## clean TiN(100), reaction [C6H13S]* + MoO2Cl2 → Cl* + [C6H13S]MoO2Cl at a full inhibitor layer of hexanethiol (bound by HexSH → C6H13S* + ½ H2; 5.6 per nm²), less one molecule per cell,, in-plane cell area 1.78 nm², pressure of the gas 10 Pa
transition-state theory on r2SCAN+rVV10 results
remark: not checked against measurements; a lower path may exist; from a constrained structure, not a true saddle; its electronic state is in doubt; the top may be a constrained point on the way into the layer; with estimated vibrations
Arrhenius activation energy of the reaction from the adsorbed state at 400 °C: 3.19 eV
log10(A / s⁻¹) for the reaction from the adsorbed state at 400 °C: 14.8
log k (base 10, k in s⁻¹) for the surface reaction from the adsorbed state at 400 °C: -9.0
decadic logarithm of the reverse reaction rate constant, k in s⁻¹, at 400 °C: 7.5
lg of the reactive collision probability at the surface at 400 °C: -3.4

## gas-phase reaction Ni(dmap)2 + H2O → Ni(OH)(dmap) + Hdmap, dmap: 1-dimethylamino-2-propoxo
PBE0-D3(BJ) results
remark: a ground state's spin is unsure
imaginary frequency of the transition state (absolute value): 424 cm⁻¹
TS O-H bond distance (cleaving bond): 1.295 angstrom
TS Ni-O bond distance (cleaving bond): 2.151 angstrom
TS O-H bond distance (bond being made): 1.128 angstrom
TS Ni-O bond distance (bond being made): 2.111 angstrom

## substitutional Sn atom in the top layer of Rh(110)
BEEF-vdW on rescaled rev-vdW-DF2 geometries results
remark: the same calculation in rev-vdW-DF2 missed its lab check on pure metals
substitution energy referenced to solid α-Sn and solid Rh: -2.18 eV

## an extra Mg atom in amorphous SiO2 with one OH group to six Si, charge +2, mean over cells
r²SCAN results
remark: the glass is a bond-switching model
Bader charge of Mg at the start of migration: 1.79 e
total magnetisation at the starting point of the migration path: 0 μ_B
distance from Mg to its nearest atom at the start of migration: 2.04 angstrom
E_strain of the glass (initial state of migration): 2.08 eV

## organosilicate glass (SiCOH) with 25% of its bridges as Si-CH₂-Si (Si₃₂C₁₆O₄₈H₃₂ model), reaction Si-O + H2 → Si-H + H-O of one molecule with one Si-O bond, scission of a representative 1.63 Å bond, with 4 O around the attacked silicon and 2 Si subtending 144° at the leaving oxygen
transition-state theory on r2SCAN+rVV10 results
remark: not checked against measurements; the glass is a bond-switching model; no tunnelling or back reaction
decadic logarithm of the kinetic prefactor in s⁻¹ with the zero-point vibrational term at 25 °C: 8.7
log10 rate coefficient (s⁻¹, molecule already at the bond, 400 °C): -13.4
log10 of the reaction rate per bond in s⁻¹ at 400 °C, in equilibrium with the gas at 1 bar: -15.3
decadic logarithm of the kinetic prefactor in s⁻¹ with the zero-point vibrational term at 400 °C: 8.8
log10 rate coefficient (s⁻¹, molecule already at the bond, 900 °C): -4.0
log10 of the reaction rate per bond in s⁻¹ at 900 °C, in equilibrium with the gas at 1 bar: -6.0

## Al substituting for Sc at the asymmetric 35.4° grain boundary (1 -4 1)/(-11 -4 5) (Σ27) in L12 Al3Sc, lowest arrangement found, 3.76 antisite atoms per nm²
PBEsol + Landauer transport results
remark: the same calculation in r2SCAN missed its lab check on pure metals' clean boundaries; includes any change in the boundary's own structure
ΔγGB (specific resistance change from the clean GB): -0.026 fΩ m²

## clean W(110) surface, reaction Mo(CO)6 → Mo(CO)5* + CO* at a full inhibitor layer of trimethoxy(propyl)silane (bound by Si(nPr)(OMe)3 → SiC5H13O2* + CH2O* + ½ H2; 2.0 per nm²), 1.48 nm² supercell
r2SCAN+rVV10 results
remark: not checked against measurements; other bonds change too; the inhibitors move aside, over an unknown barrier
reaction energy with the products still adsorbed, referenced to the separated reactants: -1.92 eV

## aluminium arsenide in F4̄3m, cubic, sheared along [11̄0] on (111), cell otherwise free to relax
r²SCAN results
shortest Al–As bond length at peak stress among bonds present in the unstrained crystal: 2.42 angstrom
length of the longest original Al–As bond at the stress maximum: 2.54 angstrom